According to HSE06-D3(BJ)//r2SCAN+rVV10, the etch step (*O)SiF3 + HCl(g) + H2O(g) → *OH + H2O(g) + SiClF3(g) (HCl breaking the last Si-O back bond, with H2O as the proton's relay; once the site has reacted with 1 HF) on α-quartz SiO2(0001) with 9.7 geminal silanols per nm² (1.44 nm² cell) (remark: not checked against measurements; a proton is already shared or passed in the adsorbed state) has a co-adsorption energy of the two reactant molecules (negative if bound) of -0.99 eV.